Simulation summary

At the r²SCAN with semicore states level, an O atom (bonded to 1 In and 1 Ga at 1.80 to 2.00 Å) in amorphous InGaZnO4 of low density (5.53 g/cm³) (defect-free, quenched sample 6) (remark: such values missed their lab check; a learned potential made the glass) shows an electric quadrupole coupling constant C_Q of the O-17 nucleus of 4.86 MHz.